Q: What does ωB97M-V/SMD//B3LYP-D4 give for hydrated HF2⁻ cleaving the Si-Si bond of Si(OH)3-SiH2CH3, a cluster model of C-doped Si (3 further explicit waters, etchant at 1 mol/L, associative path) (remark: this method missed its lab check; the change with temperature is unreliable)?
A: The free energy of activation ΔG_act (80 °C, max. rise from reactants or any prior minimum) is 95.7 kJ mol⁻¹ and the lg(k/s⁻¹) per bond from Eyring theory at 80 °C and c(etchant) = 1 mol/L is -1.3.